We ran r2SCAN+rVV10 on rescaled rev-vdW-DF2 geometries on the Ru_Ir defect 0.6 Å beneath the Si-terminated (011) surface of IrSi (lattice parameters b < a < c) (remark: the same calculation in rev-vdW-DF2 missed its lab check on pure metals) and found that its substitution energy (Ru taken from solid Ru, Ir returned to solid Ir) is 0.61 eV and its segregation energy (from the like site 3.5 Å deep, negative if this site is favored) is 0.23 eV. We ran HISS on the vacancy-vacancy pair (v_O–v_O) in wurtzite zinc(II) oxide (M_tot = 0 μ_B at q = +2, M_tot = 1 μ_B at q = +1) (remark: one charge is never the lowest (negative U); such barriers missed their lab check, and real ones can be far lower) and found that its classical capture barrier from the configuration-coordinate curves (hole capture at charge +1) is 0.54 eV. When an H atom (of a hydroxyl; nearest O at 0.972 and 2.16 Å; its O has Ga at 1.90 Å (which has 3 O), In at 2.09 Å (6 O)) at interstitial H (charge -1; as a hydroxyl; nearest metals Ga at 2.5 Å, In at 2.6 Å, In at 2.9 Å, Ga at 3.0 Å and In at 3.1 Å) in amorphous InGaO_x (In/Ga = 3/1) is calculated with LAK on r2SCAN geometries (remark: such values missed their lab check, which had only other elements; a learned potential made the glass; metals trap two of the electrons, and in HSE06 such forms are almost never as stable as charge +1), the quadrupole coupling C_Q of ²H is 0.277 MHz and the field-gradient asymmetry η is 0.06. We ran DFT (PBEsol) on gallium(III) arsenide (F-43m) (isotropic in-plane tensile strain, (100) orientation, out-of-plane lattice spacing optimized) and found that its mean in-plane true stress (at 12% biaxial strain) is 8.62 GPa, its mean in-plane true stress (at 14% biaxial strain) is 9.09 GPa, its mean in-plane true stress (at 16% biaxial strain) is 9.26 GPa, its mean in-plane true stress (at 18% biaxial strain) is 9.14 GPa and its mean in-plane true stress (at 20% biaxial strain) is -6.42 GPa. When an O atom (of a hydroxyl; neighbours Zn at 1.97 Å (which has 5 O), In at 2.13 Å (6 O); H at 0.984 Å; 0.98 Å from the defect) at interstitial H (charge +1; as a hydroxyl; nearest metals Zn at 2.3 Å, In at 2.6 Å, Ga at 2.6 Å, Zn at 2.7 Å and In at 3.0 Å) in amorphous InGaZnO4 cooled from the melt at 270 K/ps is calculated with LAK with a full core hole on r2SCAN geometries (remark: such values missed their lab check; a learned potential made the glass), the shift of the onset of the O K-edge absorption (relative to the same atom without the defect) is 1.51 eV and the shift of the centroid of the O K-edge absorption (relative to the same atom without the defect) is 1.01 eV. We ran HISS on interstitial H near the interface of SiO2 with the polar 4H-SiC faces, (0001) and (000-1) (1.5 Å into the amorphous SiO2 from interface 2, the C face, (000-1), of 4H-SiC against SiO2, bonded to 2 O at charge +1, bonded to 1 O at charge -1) (remark: one site in one model; a metastable level in HSE06; the H stays a proton, with its electrons on the stack's own atoms; the same calculation in HSE06 missed its lab check) and found that its transition level above valence band of 4H-SiC (+1/0) is 2.38 eV. We ran LAK on D88 pentatitanium trisilicide (remark: not checked against measurements) and found that its Fermi surface area summed over both spins is 13.8 Å⁻², its mean Fermi velocity is 2.98 ×10⁵ m/s and its density of states at the Fermi level is 0.462 states/(eV atom). We ran ωB97M-V/SMD//B3LYP-D4 with 12 explicit outer waters and a learned potential's vibrations on the aqueous conversion of [Ru(C2HO4)(H2O)5]²⁺ (octahedral, doublet, ligand bound by 1 carboxyl O, protonated at carboxyl O) to [Ru(C2HO4)(H2O)4]²⁺ (octahedral, doublet, ligand bound by 2 carboxyl O, protonated at carboxyl O) (balanced by liquid water; ligand, in any protonation state: oxalate) (remark: not checked against measurements; unsure by about 10 kJ/mol; a structure keeps a stray imaginary mode) and found that its standard Gibbs energy change at 25 °C is 24.0 kJ/mol. We ran transition-state theory on HSE06-D3(BJ)//r2SCAN+rVV10 on HfCl4 adsorbed on a full inhibitor layer of dichlorodimethylsilane (bound by SiMe2Cl2 + H* → SiC2H6Cl* + HCl; 2.8 per nm²) on amorphous SiO2 with 4.1 OH per 100 Å² of surface (1.45 nm² supercell, gas pressure 10 Pa) (remark: not checked against measurements; one patch of a glass that a learned potential made; the slab has a lower form; with estimated vibrations) and found that its log10 of the equilibrium fractional coverage by the intact molecule, ignoring reactions (250 °C) is -7.5. We ran LC-ωPBE-D3(BJ)/SMD//B3LYP-D4 on water-mediated B–F bond cleavage in aqueous [B(OH)3–F]⁻ (3 further explicit waters, in pure water, dissociative path) (remark: this method missed its lab check) and found that its Gibbs energy of the reactant complex relative to the separated reactants (25 °C) is 12.4 kJ/mol, its Gibbs energy of the first transition state relative to the separated reactants (B-F breaks, 25 °C) is 42.3 kJ/mol, its Gibbs energy of the intermediate relative to the separated reactants (with the bond broken and nothing in its place, 25 °C) is 8.5 kJ/mol, its Gibbs energy of the second transition state relative to the separated reactants (B-O forms, 25 °C) is 45.9 kJ/mol and its Gibbs energy of the product complex relative to the separated reactants (25 °C) is 34.9 kJ/mol. When F-adsorbed γ-TiAl(110), Al-terminated (surface cell area 1.37 nm²) is calculated with optB88-vdW//rev-vdW-DF2 (remark: not checked against measurements; the surface itself rearranges; at best metastable in rev-vdW-DF2; lies above a mixture of thinner and denser layers in rev-vdW-DF2; may be far too high, as forms that rebuild the surface were set aside), the mean formation energy per adsorbate (21.2 per nm², against F2(g)) is -4.52 eV. When the V_Ti–B complex in titanium trialuminide (I4/mmm) is calculated with PBEsol on rescaled r2SCAN geometries (remark: not checked against measurements; a site further from the vacancy may bind it more), the log10 of the vacancies per host atom needed to trap half of the B (100 °C) is -5.1, the log10 of the vacancies per host atom needed to trap half of the B (400 °C) is -3.5 and the log10 of the vacancies per host atom needed to trap half of the B (800 °C) is -2.8. When the reaction [C5HF6O2]* + Ru(tmm)(CO)3 → [C5HF6O2]Ru(tmm)(CO)2* + CO (Ru(tmm)(CO)3 = tricarbonyl(trimethylenemethane)ruthenium) at a full inhibitor layer of hexafluoroacetylacetone (enol) (bound by Hhfac → C5HO2F6* + ½ H2; 2.8 per nm²), less one molecule per cell, on TiN(100) (clean surface) (1.78 nm² supercell, gas pressure 10 Pa) is calculated with transition-state theory on optB88-vdW//r2SCAN+rVV10 (remark: not checked against measurements; a structure isn't fully relaxed; from a constrained structure, not a true saddle; its electronic state is in doubt; with estimated vibrations), the log10 of the rate constant of the reaction from the adsorbed state in s⁻¹ (250 °C) is -19.3. When an O atom (bonded to 1 Al at 1.85 Å and 2 Zr at 2.04 to 2.15 Å; 2.9 Å from the defect's centre; 1.7 Å into the amorphous ZrO2 from the interface) at an O vacancy (charge 0; 3.1 Å into the amorphous ZrO2 from the interface) in a stack of a-ZrO2 on a-Al2O3 is calculated with HSE06 ΔSCF (remark: atoms' shifts narrowly missed their lab check; one small model of the interface; includes a wider rearrangement of the stack), the core-level O 1s binding-energy shift (relative to the same atom without the defect) is 0.23 eV. When interstitial B in alpha-GeTe (R3m) is calculated with r2SCAN+rVV10 with HSE06 band edges (remark: a lower state may be missing; spin-orbit coupling matters here, and is left out; a charge may not be stable; this method missed its lab check), the transition level above valence band (-2/-3) is 0.43 eV and the transition level below conduction band (-2/-3) is 0.29 eV. We ran optB88-vdW//rev-vdW-DF2 on MoHF5* + H* -> MoF5* + H2* on Mo (110) (remark: this method puts whole depositions too far uphill) and found that its reaction energy (each species adsorbed separately) is 0.12 eV.